MnK<sub>2</sub>O<sub>2</sub> [Ibam], ion: K, by: vacancy, directions: 1 by a learned potential (on structures that it relaxed and DFT didn't) -> K vacancy migration barrier along the lowest-energy path (machine-learning potential) 0.02 eV